O3Rh2 (space group Pbcn) was studied in hybrid DFT (HSE06), where its calculated bandgap equals 2.5 eV. Experimentally, O3Rh2 (I, R-3c) has a band gap of 1.4 eV.
KNa2Ni2O4 (space group P21/c) was studied in r²SCAN+U, where its mean atomic volume equals 14 Å³/atom.
Within hybrid DFT (HSE06), BiInS (space group Pnma) is found to have a calculated bandgap of 1.0 eV.
K2GaTiCl6 (space group P-1) was studied in r²SCAN+U+rVV10, where its E_above_hull equals 70 meV atom⁻¹ and its density equals 2.50 g/cm3.